DFT results

Al3Sc (space group Pm-3m, cubic), scandium-site yttrium (Y_Sc)
functional: RPBE on r²SCAN geometries
remark: not checked against measurements
dissolution energy of Y with elemental bulk Y and Sc as reference states: 0.24 eV

Ti2AlN (space group P6_3/mmc, hexagonal), V_N–F complex, F neighboring 6 Ti, incl. N vacancy formation, μ_F from HF with H2 as product, μ_N from pure N
functional: DFT (r2SCAN)
remark: not checked against measurements
E_sol (no ZPE): 4.02 eV
zero-point-corrected energy of solution ΔE_sol: 3.96 eV

TiC (space group Fm-3m), interstitial V
functional: DFT (r2SCAN)
remark: not checked against measurements
E_sol(V) vs. bulk V: 6.56 eV

Ni3Si (space group Pm-3m), Ta on Si's site, rich limits set by the pure elements or spontaneous vacancies, ignoring other compounds
functional: optB86b-vdW on r²SCAN geometries
remark: not checked against measurements
solution energy of Ta under Ni-rich conditions, relative to bulk Ta: -1.25 eV
solution energy of Ta under Si-rich conditions, relative to bulk Ta: 0.56 eV

amorphous Ta3N5, one H2 molecule, at one cell's lowest site, centred 2.58 Å from the nearest atom of the undisturbed glass, closest contact H to N 2.45 Å
functional: PBE0-D3(BJ) on r²SCAN+rVV10 geometries
remark: not checked against measurements; a learned potential made the glass; for the intact gas, which may also react with the glass
E(host + dissolved gas) − E(host) − E(free gas): 0.02 eV

Mo3Al (space group Pm-3n, cubic), aluminum-site antimony (Sb_Al), rich limits from the elemental reference phases or the onset of spontaneous vacancy formation, neglecting secondary compound phases
functional: optB86b-vdW on r²SCAN geometries
remark: not checked against measurements
solution energy of Sb under Mo-rich conditions, relative to bulk Sb: 0.30 eV
solution energy of Sb under Al-rich conditions, relative to bulk Sb: 1.21 eV

additional titanium atom in the amorphous HfAl2O5 matrix, total cell charge 0, mean over cells of the lowest-energy site
functional: DFT (r2SCAN)
remark: not checked against measurements; a learned potential made the glass; an electronic state is unsure; the glass settled further in some cells
solution energy with bulk titanium as the reference state: 1.23 eV
formation energy with μ_Ti set to the energy of an isolated Ti atom: -3.41 eV

additional molybdenum atom in the amorphous ZrSiO4 matrix, charge q = +2, EF − E_VBM = Eg/2, mean of the per-cell minimum-energy sites
functional: DD-PBE0 on r²SCAN geometries
remark: not checked against measurements; a learned potential made the glass
formation energy with μ_Mo set to the energy of an isolated Mo atom: -4.56 eV

WC (space group P-6m2, hexagonal), carbon-site iridium (Ir_C), rich limits from the elemental reference phases or the onset of spontaneous vacancy formation, neglecting secondary compound phases
functional: DFT (r2SCAN)
remark: not checked against measurements
solution energy of Ir under W-rich conditions, relative to bulk Ir: 7.63 eV
solution energy of Ir under C-rich conditions, relative to bulk Ir: 8.09 eV

NbSi2 (space group P6222), Mg on Si's site
functional: DFT (r2SCAN)
remark: not checked against measurements
dissolution energy of Mg with elemental bulk Mg and Si as reference states: 1.37 eV

Ta4N5 (space group I4/m, tetragonal), lithium interstitial defect (Li_i)
functional: RPBE on r²SCAN geometries
remark: not checked against measurements
E_sol(Li) vs. bulk Li: -0.92 eV

WSi2 (space group I4/mmm), Re on Si's site, rich limits set by the pure elements or spontaneous vacancies, ignoring other compounds
functional: PBEsol on r²SCAN geometries
remark: not checked against measurements; may not be converged with the cell's size
solution energy of Re under W-rich conditions, relative to bulk Re: 3.55 eV
solution energy of Re under Si-rich conditions, relative to bulk Re: 4.22 eV

HfC (space group Fm-3m, cubic), hafnium-site palladium (Pd_Hf), rich limits from the elemental reference phases or the onset of spontaneous vacancy formation, neglecting secondary compound phases
functional: optB86b-vdW on r²SCAN geometries
remark: not checked against measurements
solution energy of Pd under Hf-rich conditions, relative to bulk Pd: 4.73 eV
solution energy of Pd under C-rich conditions, relative to bulk Pd: 3.31 eV

V2AlC (space group P6_3/mmc, hexagonal), chromium interstitial defect (Cr_i)
functional: DFT (r2SCAN)
remark: not checked against measurements
E_sol(Cr) vs. bulk Cr: 4.20 eV

TaSi2 (space group P6222), Hf on Ta's site, rich limits set by the pure elements or spontaneous vacancies, ignoring other compounds
functional: RPBE on r²SCAN geometries
remark: not checked against measurements
solution energy of Hf under Ta-rich conditions, relative to bulk Hf: -0.06 eV
solution energy of Hf under Si-rich conditions, relative to bulk Hf: -1.40 eV

TiSi (space group Pnma, orthorhombic), iodine interstitial defect (I_i), preferred site, I chemical potential from I2(g)
functional: r²SCAN+rVV10 on rescaled r²SCAN geometries
remark: not checked against measurements; the lowest interstitial has a host atom off its site, which may take a high barrier to reach; in the undisturbed crystal it would dissolve less, bind to vacancies much more strongly and perhaps move faster; the small cell strains the interstitial, raising its energy
E_sol (no ZPE): 8.06 eV
dissolution energy with r2SCAN zero-point correction: 8.08 eV

MoN (space group Pnma, orthorhombic), beryllium interstitial defect (Be_i)
functional: optB86b-vdW on r²SCAN geometries
remark: not checked against measurements; the perfect host can distort, which makes this less sure
E_sol(Be) vs. bulk Be: 1.95 eV

TiAlN2 (space group I41/amd), I trapped at a vacancy of Ti, I next to 6 N and 3 Ti, one Al atom moved from its own site to a site of Ti, including the vacancy's formation, I taken from I2 gas, removed Ti referred to the pure element
functional: RPBE on rescaled r²SCAN geometries
remark: not checked against measurements
E_sol (no ZPE): 11.83 eV
dissolution energy with r2SCAN zero-point correction: 11.86 eV

TaN (space group P-6m2, hexagonal), tantalum-site osmium (Os_Ta)
functional: optB86b-vdW on r²SCAN geometries
remark: not checked against measurements
dissolution energy of Os with elemental bulk Os and Ta as reference states: 4.74 eV

Ru2Al3 (space group I4/mmm, tetragonal), ruthenium-site iron (Fe_Ru)
functional: DFT (r2SCAN)
remark: not checked against measurements
dissolution energy of Fe with elemental bulk Fe and Ru as reference states: 1.40 eV

TaB2 (space group P6/mmm, hexagonal), tantalum-site titanium (Ti_Ta)
functional: RPBE on r²SCAN geometries
remark: not checked against measurements
dissolution energy of Ti with elemental bulk Ti and Ta as reference states: -1.55 eV

Ti3SiC2 (space group P63/mmc), interstitial Ga
functional: DFT (r2SCAN)
remark: not checked against measurements; it pushes an atom of Si off its site
E_sol(Ga) vs. bulk Ga: 1.06 eV

additional lithium atom in the amorphous W36Si14N50 matrix, initial guess: largest voids, structure relaxed, mean across sites
functional: DFT (r2SCAN)
remark: not checked against measurements; a learned potential made the glass; an estimate, as the glass settled further at some sites
solution energy with bulk lithium as the reference state: -1.75 eV

ScAl (space group Pm-3m, cubic), aluminum-site hafnium (Hf_Al), rich limits from the elemental reference phases or the onset of spontaneous vacancy formation, neglecting secondary compound phases
functional: DFT (r2SCAN)
remark: not checked against measurements
solution energy of Hf under Sc-rich conditions, relative to bulk Hf: -0.13 eV
solution energy of Hf under Al-rich conditions, relative to bulk Hf: 0.85 eV